Simulation summary

1. amorphous In-Ga-Zn oxide (In:Ga:Zn = 1:1:2), O atom (bonded to 1 Ga and 2 Zn; 3.12 Å from the defect) at an O vacancy holding one H (charge +1; as H on metal; the missing O was bonded to 1 In, 1 Ga and 2 Zn; nearest metals Zn at 1.6 Å, In at 2.0 Å, Ga at 2.5 Å, Zn at 3.1 Å and Zn at 3.3 Å): r²SCAN (remark: not checked against measurements; a learned potential made the glass; includes a lasting rearrangement of the glass; without the cell's charged background, about 0.2 eV higher per unit of positive charge; with the core hole its sign may differ) initial-state contribution to the O 1s binding energy shift from the average over O atoms in the defect-free film -0.49 eV, initial-state ΔBE(O 1s) vs. the same atom without the defect 0.18 eV
2. gaseous LaCl3(C2H4)⁺, doublet, cation of: trichloro(ethylene)lanthanum: ωB97X-D3(BJ) Cl-La-Cl bond angle (min.) 92 deg, largest chlorine–lanthanum–chlorine bond angle 105 deg
3. TiO2 (rutile phase, 8-f.u. supercell, 6 Ti replaced with Hf), stress-free monoclinic Cm structure, one SQS configuration: PBEsol (remark: not checked against measurements) lowest optical phonon frequency at q = 0 (24-atom cell, no non-analytic correction) 57 1/cm, frequency of the highest zone-center optical mode (24 atoms per cell, no LO/TO splitting) 805 1/cm
4. Ru (P63/mmc), (0001) surface, 17.0 Å slab, relaxed in the 1×1 cell, cut between atomic planes 2.13 Å apart, for the outermost Ru atom: r²SCAN z − z_bulk (z along the outward surface normal) -0.08 Å, in-plane shift Δr∥ from the bulk lattice site 0.00 Å, net Bader charge -0.06 e, closest Ru–Ru separation 2.574 Å
5. beta-silicon nitride, N-site Sb (SbN), charge +1, spin 1/2, on the N site with 3 Si at a mean 1.74 Å, about Cs symmetry, nucleus: Si with 4 N at 1.70 to 1.84 Å, 4.99 Å from the atom with the most spin: HSE06 (remark: this charge is never the stable one) spin density integrated over the atom's Voronoi cell 0.005 electrons, s-projected spin magnetization within the atom's PAW sphere 0.001 electrons, l = 1 component of the spin population in the atom's PAW sphere 0.002 electrons, atomic d spin population ρd (PAW sphere) 0.001 electrons
6. amorphous Al2O3 with 7.2 OH per nm², isopropoxodimethylaluminium adsorbed, 1.11 nm² cell: ωB97M-V//r2SCAN+rVV10 (remark: not checked against measurements; includes a surface proton's move; one patch of a glass that a learned potential made; the slab has a lower form) ΔE_ads for the molecularly adsorbed state (negative = stable) -2.74 eV
7. single gas-phase pair of neutral S and Ti atoms, pair energy minus the sum of the isolated-atom energies, lowest state found: scalar-relativistic PBE0 (remark: not checked against measurements) energy relative to the separated atoms at R = 1.6 Å 0.299 eV, energy relative to the separated atoms at R = 1.8 Å -3.645 eV
8. amorphous indium-zinc oxide (2:1 In:Zn), In atom (bonded to 6 O at 2.05 to 2.42 Å), pristine structure from quench run 1: HSE06 on r2SCAN geometries (remark: such values missed their lab check, which had only other elements; a learned potential made the glass) ¹¹⁵In quadrupolar coupling constant C_Q -345 MHz
9. Mo vacancy near the interface of h-BN on monolayer MoS2, monolayer MoS2 side of interface 2, 3.1 Å in, site with 6 S neighbours: HSE06+D3(BJ) (remark: one site in one model; a broken-symmetry spin state) total spin magnetic moment (q = +2) 0.00 μB, shortest S-S distance across the vacancy in charge state +2 2.08 Å, largest Hirshfeld atomic magnetic moment, on S, in charge state +2 -0.32 μB
10. gaseous Ru(CO)3(NH3), name: amminetricarbonylruthenium: B2GP-PLYP-D3(BJ)//ωB97X-D3(BJ) (remark: not checked against measurements) vertical ionization energy 7.86 eV, adiabatic ionization potential 7.14 eV, adiabatic electron affinity Eea 0.77 eV, vertical detachment energy (VDE) of the anion 1.36 eV
11. aqueous cleavage of the Si-F bond of Si(OSiH3)2(OH)-F (a cluster model of fluorinated SiO2) by water, pure water, 3 explicit water molecules added, via the associative pathway: ωB97M-V/C-PCM//B3LYP-D4 (remark: this method missed its lab check) relative free energy of the product complex (PC) at 25 °C, with the sum of the isolated reactants set to zero 36.2 kJ mol⁻¹
12. the aqueous cleavage of the Si-O bond of Si(OSiH3)F2-OSiH3 (a cluster model of SiO2) by F⁻ with NH4⁺, 3 further explicit waters, etchant at 1 mol/L, its parts already together, associative path: ωB97M-V/C-PCM//B3LYP-D4 (remark: this method missed its lab check) Gibbs free energy of the fourth intermediate (adduct) relative to the separated reactants at 25 °C 28.9 kJ mol⁻¹, relative free energy of the product complex (PC) at 25 °C, with the sum of the isolated reactants set to zero 3.2 kJ mol⁻¹
13. gaseous Nb(OH), name: hydroxoniobium: PBE0-D3(BJ)//ωB97X-D3(BJ) (remark: not checked against measurements) vertical ionization energy 6.90 eV, adiabatic ionization potential 6.60 eV, vertical EA 0.51 eV, adiabatic electron affinity Eea 0.55 eV, vertical detachment energy (VDE) of the anion 0.56 eV
14. dinickel silicide (Ni2Si) (Pnma), F bound to the Ni vacancy, symmetry-distinct Ni site of lowest energy, F–Si coordination number 1, vacancy creation included, F2 gas and elemental Ni as reservoirs: PBEsol on rescaled r2SCAN geometries (remark: not checked against measurements) solution energy without ZPE correction 0.51 eV, solution energy with zero-point vibrational energy (ZPVE) evaluated at the r2SCAN level 0.53 eV
15. the gas-phase reaction TaO(NH2)3 → TaO(NH2)2 + NH2: a collision-limit estimate on PBE0-D3(BJ) (remark: not checked against measurements; a structure keeps a stray imaginary mode) maximum possible log10 k∞ at 200 °C, k∞ in s⁻¹ -27.9, maximum possible log10 k∞ at 300 °C, k∞ in s⁻¹ -19.9, maximum possible log10 k∞ at 400 °C, k∞ in s⁻¹ -14.3
16. Cu2O(100) with 5.6 bridging OH/nm² (model of native copper oxide), reaction Mo(MeCp)(CO)2(NO) → C8H6MoNO3* + H* (by C-H scission; Mo(MeCp)(CO)2(NO) = dicarbonyl(methylcyclopentadienyl)(nitrosyl)molybdenum), 1.43 nm² surface unit cell: rev-vdW-DF2//r2SCAN+rVV10 (remark: not checked against measurements) E(adsorbed products) − E(separated reactants), with the surface annealed 0.02 eV